Calculations on the reaction Ru(EtCp)(dmpd)(g) + 28 H2O(g) → Ru(s) + 14 CO2(g) + 38 H2(g) (dmpd: 2,4-dimethylpentadienyl) with ωB97M(2) with measured sublimation enthalpies (remark: the same calculation in ωB97M-V missed its lab check) yield a ΔrH(298 K) of 11.98 eV. Calculations on the reaction MoO2(acac)2(g) + 9 H2(g) → Mo(s) + 5 C2H4(g) + 6 H2O(g) (acac: acetylacetonate) with CCSD(T) with measured sublimation enthalpies yield a ΔrH(298 K) of 0.08 eV.